Calculated properties

InAuS2 (P-4m2) by HSEsol -> volume 23.4 Å³ per atom